Simulation summary

According to r2SCAN+U, Ba2CoF6 [P-1] has a K/G of 2.36, a longitudinal speed of sound of 4.48 km/s, a transverse sound velocity of 2.33 km/s, an average sound velocity of 2.61 km/s, a Debye temperature (Θ_D) of 314 K and a minimum lattice thermal conductivity κ_min of 0.83 W/(m·K).
According to DFT-r2SCAN, AgCu2MgSc4 [R-3m] has a minimum scandium–silver bond distance d_min of 2.83 Å, a minimum scandium–copper bond distance d_min of 2.83 Å and a minimum scandium–magnesium bond distance d_min of 2.95 Å.
At the DFT-r2SCAN level, La6Rh2Sn [C2/m] shows an atomic volume of 29.6 A^3/atom.
At the DFT-r2SCAN level, Fe6ZnGe [P-6m2] shows a Fermi-level DOS projected onto Fe 3d orbitals (per eV per Fe atom) of 0.51, a Fermi-level DOS projected onto Zn 3d orbitals (per eV per Zn atom) of 0.008, a Fermi-level DOS projected onto Ge 4s orbitals (per eV per Ge atom) of 0.037 and a Fermi-level DOS projected onto Ge 4p orbitals (per eV per Ge atom) of 0.37.